Si vacancy near the interface of a SiO<sub>2</sub> layer on 4H-SiC(11-20), 2.3 Å into the 4H-SiC from interface 1, at a site bonded to 4 C by TASK (remark: one site in one model; the same calculation in HSE06 missed its lab check) => position of the -2/-3 charge transition level relative to the valence-band maximum of 4H-SiC 2.78 eV